Computed values

At the rVV10 level, trigonal MoNbSeTe3 in P3m1 ((0001)-plane biaxial strain: +1.5%) shows a lowest zone-center optical phonon frequency (negative if imaginary) of 20.46 cm⁻¹.
At the WC level, cubic AuCs in Fm-3m shows a computed minimum direct energy gap of 2.255 eV.
At the optB88-vdW level, LaLuSbBi in Cm shows a computed band-gap energy of 0.00 eV.
At the PBEsol level, tetragonal AlTlCu2Se4 in I-4 shows a volume per atom of 23.1 Å^3/atom.
According to r2SCAN, La6N4TeS in C2/m has an electronic density of states near the Fermi level (within about 0.4 eV) of 0.254 states/eV per atom.
According to r2SCAN, tetragonal AgK2CsO2 in I4/mmm has a volume per atom of 23.8 Å^3/atom.
At the r2SCAN+SOC level, monoclinic TiB in P21/m shows an electronic density of states near the Fermi level (within about 0.4 eV) of 0.516 states/eV per atom.
At the r2SCAN+SOC level, rhombohedral ordered In0.2Ga0.8As in R3m (remark: doubtful: it includes the strain energy of another functional's geometry) shows a formation energy per atom of -0.42 eV atom⁻¹.
At the LDA level, hexagonal VTiB4 in P6/mmm (SL with (m, n) = (2, 2)) shows an electronic density of states near the Fermi level (within about 0.4 eV) of 0.287 states/eV per atom.
At the HSE06 level, tetragonal ordered Ge0.25Si0.75 in I-42d (ε_[100] = -3%, uniaxial) shows a lowest zone-center optical phonon frequency (negative if imaginary) of 120.1 cm⁻¹.
At the PBEsol level, hexagonal Sc2PBi in P63/mmc (P = 1.5 GPa) (remark: without LO-TO splitting) shows a highest Γ-point phonon frequency of 348 cm⁻¹.
According to PET-OMat-S (machine-learned potential), monoclinic AuSr4 in P2/m has a frequency of the highest optical mode at Γ in the computed cell of 112.0 cm⁻¹.